DFT results

| Crystal | Symmetry | Functional | Remark | Calculated band gap [eV] |
|---|---|---|---|---|
| Hg₅S₄O₁₄ | C2, no. 5 | HSE | - | 2.46 |
| DyInI₃Br | Pc, no. 7 | HSE | 4f levels left out | 3.10 |